Relaxed structures from a DFT study of the In vacancy at the In core of the Lomer edge dislocation in InP (F-43m)

They can include metastable forms and reference structures, such as a clean host or a free molecule. Learned potentials proposed many of the starting structures, and made any amorphous part.

The defect in the dipole's cell (In279P280, net moment 0.5 μB), relaxed in r2SCAN:
559
Lattice="20.6708 -20.9767 -2.0937 20.6722 20.9767 2.0832 0 0 16.707" pbc="T T T"
P 11.136 -5.507 -0.209
P 7.071 -5.197 -0.245
In 8.959 -6.825 -0.084
In 12.42 -1.424 -0.088
In 20.703 -18.772 -0.009
P 22.862 -17.268 -0.008
P 18.735 -17.21 -0.005
In 21.277 -12.788 -0.004
In 25.408 -12.824 -0.006
In 17.221 -12.666 0.003
In 13.139 -12.464 -0.001
P 27.561 -11.367 -0.008
P 23.36 -11.278 -0.005
P 19.294 -11.218 0
P 11.028 -11.112 -0.001
P 15.242 -11.117 0.01
In 13.181 -6.966 -0.028
In 17.263 -6.883 0.015
In 21.228 -6.753 -0.007
In 25.374 -6.745 -0.008
In 29.596 -6.667 -0.009
In 33.811 -6.669 -0.009
P 15.184 -5.49 0.043
P 19.151 -5.233 -0.007
P 23.251 -5.229 -0.008
P 27.425 -5.184 -0.009
P 35.983 -5.189 -0.012
P 31.702 -5.08 -0.009
In 9.67 -1.198 0.001
In 5.669 -0.866 -0.018
In 16.304 -0.864 0.005
In 1.559 -0.775 -0.01
In 20.469 -0.772 -0.004
In 24.683 -0.739 -0.008
In 28.958 -0.656 -0.01
In 34.427 -0.658 -0.011
In 38.698 -0.744 -0.015
P 8.959 -8.24 2.015
In 11.021 -4.15 2.013
In 7.054 -4.037 2
P 9.074 -2.597 2.041
In 25.675 14.282 1.985
P 20.229 -20.214 2.08
In 19.011 -15.75 2.085
In 23.129 -15.799 2.081
P 21.12 -14.259 2.085
P 25.295 -14.343 2.077
P 17.12 -14.091 2.092
In 19.319 -9.78 2.093
In 23.381 -9.776 2.084
In 27.559 -9.816 2.081
In 11.015 -9.681 2.064
In 15.221 -9.697 2.086
P 13.118 -8.317 2.087
P 17.291 -8.282 2.107
P 25.463 -8.268 2.081
P 21.327 -8.234 2.083
P 29.628 -8.227 2.079
In 15.004 -4.035 2.1
In 18.913 -3.777 2.087
In 23.025 -3.745 2.083
In 27.271 -3.668 2.08
In 36.123 -3.672 2.077
In 31.697 -3.523 2.079
P 12.971 -2.611 2.087
P 5.255 -2.293 2.079
P 16.796 -2.29 2.09
P 20.885 -2.224 2.084
P 25.049 -2.21 2.081
P 38.342 -2.215 2.074
P 29.366 -2.118 2.079
P 34.026 -2.122 2.078
In 13.508 1.939 2.068
In 8.517 1.968 2.08
In 4.209 2.17 2.085
In 17.828 2.167 2.083
In 22.013 2.211 2.082
In 26.096 2.25 2.079
In 37.292 2.245 2.077
In 33.471 2.747 2.077
In 29.916 2.75 2.08
P 11.016 3.174 2.079
P 6.476 3.572 2.071
P 15.554 3.554 2.067
P 19.849 3.706 2.08
P 23.982 3.773 2.078
P 27.81 4.067 2.079
P 35.579 4.064 2.079
P 31.695 4.464 2.08
In 8.951 7.994 2.088
In 13.104 7.992 2.086
In 17.321 8.152 2.082
In 21.465 8.21 2.077
In 25.52 8.333 2.077
In 29.587 8.514 2.078
P 11.028 9.587 2.085
P 15.167 9.607 2.083
P 19.37 9.701 2.078
P 23.451 9.785 2.069
P 27.499 9.882 2.078
In 17.375 14.234 2.081
In 21.554 14.239 2.073
P 19.506 15.743 2.076
P 23.638 15.758 2.065
P 11.025 -5.526 4.139
P 6.941 -5.422 4.117
In 23.479 11.274 4.129
In 27.534 11.336 4.133
P 25.506 12.809 4.078
In 20.702 -18.771 4.169
P 22.865 -17.275 4.167
P 18.733 -17.21 4.174
In 21.272 -12.785 4.174
In 25.411 -12.835 4.171
In 17.203 -12.649 4.175
In 13.124 -12.444 4.168
P 27.561 -11.372 4.168
P 23.362 -11.284 4.171
P 19.288 -11.216 4.183
P 11.018 -11.077 4.16
P 15.226 -11.093 4.179
In 8.952 -6.911 4.157
In 13.095 -6.915 4.18
In 17.203 -6.841 4.181
In 21.216 -6.753 4.171
In 25.369 -6.746 4.169
In 29.592 -6.669 4.167
In 33.803 -6.67 4.167
P 15.119 -5.443 4.189
P 19.137 -5.238 4.175
P 23.245 -5.234 4.17
P 27.423 -5.186 4.168
P 35.971 -5.189 4.164
P 31.697 -5.08 4.167
In 9.658 -1.255 4.183
In 12.394 -1.253 4.195
In 5.713 -0.865 4.168
In 16.332 -0.858 4.182
In 1.561 -0.776 4.171
In 20.487 -0.769 4.174
In 24.693 -0.738 4.171
In 28.962 -0.655 4.168
In 34.427 -0.657 4.167
In 38.697 -0.743 4.163
P 7.939 0.579 4.167
P 14.107 0.585 4.176
P 3.752 0.724 4.169
P 18.295 0.729 4.174
P 22.489 0.77 4.172
P 26.697 0.834 4.169
P 36.692 0.829 4.166
P 30.576 1.371 4.17
P 32.81 1.369 4.167
In 11.023 4.776 4.176
In 6.67 5.069 4.171
In 15.378 5.061 4.164
In 19.596 5.184 4.169
In 23.715 5.239 4.168
In 27.698 5.501 4.168
In 35.693 5.495 4.169
In 31.696 5.815 4.169
P 8.927 6.417 4.172
P 13.123 6.414 4.17
P 17.424 6.63 4.166
P 21.606 6.728 4.163
P 25.605 6.901 4.167
P 29.593 7.131 4.17
P 33.801 7.128 4.172
In 11.031 11.152 4.175
In 15.177 11.16 4.172
In 19.366 11.207 4.167
P 13.105 12.748 4.173
P 17.276 12.707 4.168
P 21.421 12.754 4.159
In 19.699 17.228 4.167
In 23.814 17.207 4.164
P 21.833 18.75 4.164
In 7.054 -4.021 6.221
In 21.473 8.219 6.243
In 25.529 8.358 6.242
In 29.584 8.537 6.248
P 23.456 9.806 6.221
P 27.505 9.922 6.226
In 25.536 14.148 6.224
P 23.589 15.739 6.248
P 20.227 -20.217 6.255
In 23.126 -15.797 6.252
In 19 -15.742 6.26
P 21.116 -14.26 6.257
P 25.297 -14.348 6.261
P 17.109 -14.079 6.265
In 19.299 -9.759 6.264
In 23.374 -9.775 6.257
In 27.554 -9.816 6.255
In 11.021 -9.689 6.259
In 15.213 -9.689 6.268
P 8.931 -8.306 6.254
P 13.115 -8.311 6.274
P 17.27 -8.255 6.272
P 25.457 -8.269 6.257
P 21.32 -8.232 6.26
P 29.623 -8.227 6.255
In 11.018 -4.145 6.28
In 14.991 -4.025 6.278
In 18.91 -3.772 6.263
In 23.024 -3.746 6.259
In 27.27 -3.67 6.257
In 36.119 -3.673 6.253
In 31.695 -3.524 6.255
P 9.072 -2.595 6.288
P 12.97 -2.602 6.289
P 5.245 -2.293 6.254
P 16.796 -2.29 6.268
P 20.887 -2.225 6.261
P 25.05 -2.212 6.258
P 38.338 -2.216 6.251
P 29.365 -2.12 6.256
P 34.023 -2.123 6.254
In 8.514 1.971 6.268
In 13.532 1.978 6.273
In 4.213 2.163 6.26
In 17.839 2.173 6.265
In 22.02 2.216 6.261
In 37.29 2.246 6.255
In 26.098 2.254 6.258
In 33.469 2.749 6.257
In 29.916 2.753 6.258
P 11.023 3.176 6.265
P 6.472 3.576 6.263
P 15.578 3.579 6.266
P 19.858 3.713 6.261
P 23.987 3.78 6.261
P 27.811 4.073 6.259
P 35.576 4.065 6.259
P 31.694 4.467 6.259
In 8.95 7.986 6.264
In 13.104 7.983 6.263
In 17.317 8.14 6.26
P 11.028 9.581 6.262
P 15.166 9.602 6.26
P 19.366 9.696 6.254
In 17.356 14.228 6.257
In 21.512 14.226 6.252
P 19.477 15.741 6.254
In 20.701 -18.773 8.342
P 22.859 -17.268 8.338
P 18.731 -17.213 8.344
In 21.268 -12.786 8.343
In 25.402 -12.824 8.341
P 27.556 -11.368 8.344
P 23.354 -11.278 8.345
P 19.284 -11.216 8.344
In 21.209 -6.752 8.349
In 25.365 -6.746 8.346
In 29.589 -6.669 8.344
In 33.8 -6.67 8.343
P 6.926 -5.444 8.308
P 23.24 -5.233 8.348
P 27.419 -5.186 8.345
P 35.967 -5.189 8.341
P 31.694 -5.08 8.343
In 1.561 -0.777 8.346
In 20.479 -0.77 8.349
In 24.688 -0.739 8.346
In 28.959 -0.656 8.344
In 34.425 -0.66 8.343
In 38.696 -0.745 8.34
P 3.751 0.722 8.346
P 22.484 0.767 8.348
P 26.693 0.833 8.345
P 36.69 0.826 8.342
P 30.573 1.369 8.344
P 32.807 1.366 8.342
In 19.6 5.192 8.35
In 23.722 5.257 8.344
In 27.697 5.515 8.343
In 35.682 5.506 8.343
In 31.688 5.827 8.343
P 21.61 6.743 8.34
P 25.611 6.928 8.341
P 33.791 7.144 8.344
P 29.588 7.151 8.342
In 11.025 11.151 8.348
In 15.167 11.158 8.348
In 19.348 11.202 8.343
In 23.425 11.223 8.33
In 27.505 11.294 8.338
P 13.098 12.748 8.348
P 17.262 12.705 8.345
P 21.399 12.746 8.34
P 25.45 12.73 8.319
In 19.694 17.227 8.343
In 23.807 17.197 8.338
P 21.83 18.746 8.341
In 17.196 -12.642 8.353
In 13.124 -12.445 8.353
P 11.019 -11.078 8.357
P 15.218 -11.084 8.362
In 8.949 -6.913 8.354
In 13.087 -6.912 8.369
In 17.189 -6.83 8.36
P 11.017 -5.524 8.421
P 15.104 -5.431 8.375
P 19.129 -5.235 8.353
In 9.641 -1.259 8.418
In 12.378 -1.263 8.391
In 5.709 -0.873 8.352
In 16.318 -0.854 8.354
P 7.93 0.58 8.359
P 14.091 0.581 8.368
P 18.287 0.727 8.354
In 11.021 4.775 8.356
In 6.671 5.059 8.364
In 15.375 5.057 8.369
P 8.925 6.415 8.354
P 13.121 6.413 8.355
P 17.422 6.629 8.357
P 20.221 -20.214 10.432
In 19.007 -15.751 10.431
In 23.124 -15.797 10.428
P 21.115 -14.258 10.432
P 25.284 -14.333 10.43
P 17.117 -14.092 10.43
In 19.31 -9.777 10.432
In 23.374 -9.773 10.434
In 27.555 -9.814 10.432
P 17.282 -8.278 10.429
P 25.457 -8.267 10.434
P 21.319 -8.232 10.438
P 29.623 -8.225 10.433
In 7.055 -4.056 10.405
In 18.89 -3.771 10.44
In 23.013 -3.744 10.435
In 27.264 -3.669 10.434
In 36.119 -3.673 10.43
In 31.693 -3.524 10.432
P 5.258 -2.296 10.441
P 16.769 -2.287 10.446
P 20.869 -2.224 10.439
P 25.04 -2.211 10.435
P 38.338 -2.217 10.428
P 29.36 -2.12 10.433
P 34.022 -2.123 10.431
In 4.21 2.176 10.426
In 17.818 2.168 10.444
In 22.009 2.216 10.433
In 37.287 2.245 10.428
In 26.092 2.254 10.431
In 33.466 2.748 10.429
In 29.912 2.753 10.43
P 11.012 3.172 10.448
P 19.843 3.707 10.438
P 23.979 3.779 10.428
P 27.806 4.073 10.427
P 35.573 4.065 10.428
P 31.691 4.467 10.427
In 8.948 7.993 10.437
In 13.101 7.992 10.438
In 17.319 8.153 10.438
In 21.467 8.214 10.436
In 25.529 8.357 10.439
In 29.585 8.537 10.435
P 11.024 9.587 10.438
P 15.164 9.607 10.438
P 19.368 9.702 10.436
P 23.449 9.796 10.436
In 25.518 14.138 10.418
In 17.352 14.228 10.434
In 21.507 14.225 10.43
P 19.473 15.74 10.431
P 23.583 15.74 10.429
In 11.018 -9.684 10.452
In 15.203 -9.68 10.455
P 13.102 -8.292 10.477
P 8.962 -8.247 10.494
In 10.993 -4.133 10.545
In 14.956 -4.011 10.463
P 9.043 -2.593 10.547
P 12.93 -2.577 10.528
In 8.527 1.919 10.475
In 13.485 1.933 10.479
P 15.541 3.545 10.465
P 6.488 3.552 10.457
P 27.505 9.921 10.45
In 20.698 -18.771 12.519
P 22.854 -17.264 12.52
P 18.73 -17.209 12.522
In 21.275 -12.788 12.522
In 25.406 -12.824 12.52
In 17.22 -12.666 12.519
In 13.136 -12.464 12.525
P 27.558 -11.366 12.521
P 23.358 -11.278 12.522
P 19.293 -11.219 12.523
P 11.027 -11.109 12.524
P 15.241 -11.119 12.517
In 17.241 -6.876 12.519
In 21.218 -6.752 12.527
In 25.368 -6.745 12.523
In 29.592 -6.667 12.521
In 33.806 -6.668 12.521
P 15.161 -5.48 12.511
P 19.137 -5.233 12.529
P 23.243 -5.23 12.524
P 27.421 -5.184 12.522
P 35.976 -5.188 12.519
P 31.697 -5.08 12.521
In 16.226 -0.862 12.524
In 1.551 -0.776 12.521
In 5.677 -0.815 12.517
In 20.442 -0.768 12.524
In 24.672 -0.737 12.521
In 28.953 -0.655 12.52
In 34.424 -0.658 12.519
In 38.693 -0.744 12.516
P 18.22 0.705 12.531
P 3.714 0.752 12.513
P 22.456 0.763 12.522
P 26.681 0.831 12.519
P 36.688 0.828 12.518
P 30.57 1.372 12.519
P 32.804 1.367 12.517
In 11.016 4.789 12.525
In 6.657 5.084 12.52
In 15.377 5.078 12.529
In 19.592 5.188 12.525
In 23.712 5.241 12.519
In 27.696 5.502 12.518
In 35.689 5.495 12.517
In 31.693 5.815 12.517
P 8.919 6.425 12.526
P 13.118 6.423 12.528
P 17.425 6.639 12.527
P 21.603 6.731 12.522
P 25.602 6.902 12.515
P 29.59 7.132 12.515
P 33.797 7.128 12.516
In 11.027 11.155 12.526
In 15.171 11.163 12.526
In 19.359 11.209 12.524
In 23.453 11.248 12.53
In 27.535 11.333 12.545
P 17.269 12.709 12.525
P 13.1 12.75 12.526
P 21.413 12.753 12.523
P 25.479 12.768 12.543
In 19.695 17.227 12.52
In 23.817 17.211 12.513
P 21.829 18.747 12.516
In 13.13 -6.923 12.592
In 8.957 -6.841 12.6
P 6.988 -5.314 12.592
P 7.968 0.502 12.564
P 13.91 0.462 12.581
In 12.138 -1.389 12.67
P 11.086 -5.45 12.819
In 9.347 -1.63 12.948
In 7.55 -3.538 14.409
P 20.227 -20.214 14.608
In 23.126 -15.796 14.61
In 19.008 -15.749 14.612
P 21.117 -14.257 14.613
P 25.286 -14.332 14.611
P 17.119 -14.088 14.614
In 19.323 -9.781 14.614
In 23.383 -9.776 14.612
In 27.559 -9.815 14.61
In 11.027 -9.719 14.616
In 15.262 -9.744 14.615
P 13.155 -8.39 14.622
P 8.94 -8.338 14.616
P 17.297 -8.28 14.618
P 25.463 -8.268 14.611
P 21.33 -8.234 14.613
P 29.627 -8.225 14.61
In 15.016 -4.156 14.635
In 18.856 -3.771 14.614
In 22.998 -3.742 14.611
In 27.26 -3.667 14.61
In 36.132 -3.671 14.607
In 31.696 -3.523 14.609
P 12.798 -2.989 14.627
P 5.341 -2.279 14.594
P 16.695 -2.303 14.615
P 20.841 -2.227 14.611
P 25.03 -2.211 14.61
P 38.358 -2.219 14.605
P 29.359 -2.119 14.608
P 34.03 -2.124 14.608
In 8.485 1.995 14.583
In 13.49 1.989 14.605
In 4.2 2.175 14.607
In 17.815 2.17 14.612
In 22.006 2.212 14.61
In 37.289 2.245 14.606
In 26.091 2.25 14.608
In 33.467 2.746 14.605
In 29.913 2.75 14.61
P 10.999 3.194 14.617
P 6.453 3.596 14.613
P 15.552 3.569 14.614
P 19.841 3.704 14.611
P 23.977 3.773 14.607
P 27.806 4.067 14.606
P 35.575 4.063 14.606
P 31.692 4.464 14.607
In 8.949 7.996 14.614
In 13.101 7.995 14.615
In 17.319 8.155 14.614
In 21.464 8.212 14.61
In 25.517 8.334 14.605
In 29.588 8.515 14.607
P 11.026 9.589 14.615
P 15.165 9.61 14.615
P 19.369 9.704 14.612
P 23.449 9.788 14.611
P 27.499 9.882 14.601
In 17.366 14.233 14.612
In 21.535 14.238 14.609
In 25.594 14.213 14.632
P 19.492 15.744 14.611
P 23.612 15.757 14.609
P 10.983 -4.216 14.693
P 14.029 0.517 16.66
P 7.912 0.57 16.662
P 3.736 0.742 16.7
P 18.268 0.72 16.699
P 22.474 0.764 16.698
P 26.69 0.831 16.697
P 36.693 0.828 16.695
P 30.574 1.37 16.698
P 32.808 1.367 16.695
In 11.015 4.791 16.704
In 6.66 5.088 16.701
In 15.376 5.076 16.701
In 19.593 5.185 16.699
In 23.713 5.239 16.696
In 27.696 5.499 16.696
In 35.694 5.494 16.696
In 31.696 5.813 16.697
P 8.921 6.428 16.704
P 13.119 6.422 16.704
P 17.425 6.637 16.7
P 21.604 6.729 16.696
P 25.604 6.9 16.694
P 29.592 7.127 16.696
P 33.802 7.126 16.698
In 11.03 11.155 16.704
In 15.175 11.164 16.703
In 19.362 11.211 16.699
In 23.449 11.246 16.696
In 27.508 11.276 16.692
P 17.273 12.71 16.701
P 13.103 12.751 16.703
P 21.416 12.756 16.696
P 25.483 12.751 16.687
In 19.729 17.235 16.697
In 23.898 17.221 16.69
P 21.882 18.741 16.693
